Computed values

1. orthorhombic HfLaNO₂ (Pmma): r²SCAN+rVV10 conduction-band effective mass 0.54 m_e
2. orthorhombic Ga₂LaPd₂Pt (Cmmm), -3.6% biaxial strain in the (010) plane, other dimensions held: r2SCAN meta-GGA average nearest-neighbor distance ⟨d_NN⟩ 2.610 Å, shortest bond length from Ga to its first coordination sphere 2.490 Å, longest Ga–neighbour distance in the first coordination sphere 2.529 Å
3. rhombohedral Se₂Sn (R3̄m): r²SCAN+D3(BJ) C33 26.60 GPa, C44 7.11 GPa, ν_VRH 0.251
4. L12 NbCo3 (Pm-3m), -1.6% uniaxial strain along [001]: DFT (PBEsol) mean density of states in a window of roughly ±0.2 eV centred on E_F 0.941 states/eV per atom, average electron speed at the Fermi level 2.700 10⁵ m/s, strain-induced change in total energy 2.661 meV atom⁻¹, uniaxial stress (+ tensile, − compressive) -4.568 GPa
5. tetragonal As₂Ga₅Sb₃ (I4̄m2): MACE-MPA-0+D3(BJ) (machine-learned potential) volume 26.3 Å^3/atom
6. monoclinic NbPtTaTe₆ (Cm), -3% biaxial strain in the (001) plane: r²SCAN+rVV10 mean density of states in a window of roughly ±0.2 eV centred on E_F 0.200 states/eV per atom, strain-induced change in total energy 12.41 meV atom⁻¹, average of the two in-plane principal stresses (tension taken as positive) -2.596 GPa
7. monoclinic C₆H₂F₄O₂ (P2₁/c), +1% biaxial strain in the (010) plane: rVV10 (remark: without LO-TO splitting) highest phonon wavenumber at q = 0 (without LO–TO splitting) 3285 1/cm
8. monoclinic Cu₄Fe₂S₃Se (Cm): r2SCAN meta-GGA D_calc 6.580 g/cm3, average nearest-neighbor distance ⟨d_NN⟩ 2.244 Å, unit cell dimension a 11.17 Å, unit-cell edge length b 5.024 Å, c-axis lattice parameter 5.603 Å, cell angle beta (conventional cell) 119.7 deg
9. tetragonal AlKSe₂ (I4̄2d): PET-OMAD-S (machine-learned potential) C11 65.98 GPa, C12 23.09 GPa, C13 19.53 GPa, C33 21.46 GPa, C44 13.92 GPa
10. perovskite GeMgO₃: r2SCAN meta-GGA Debye temperature Θ_D from the average sound velocity 780.8 K
11. Ti5Ir3 (Im-3m): vdW-DF mean density of states in a window of roughly ±0.2 eV centred on E_F 0.964 states/eV per atom
12. trigonal C₃Ge₃PbSi₅ (P3m1): DFT-LDA mean density of states in a window of roughly ±0.4 eV centred on E_F 0.223 states/eV per atom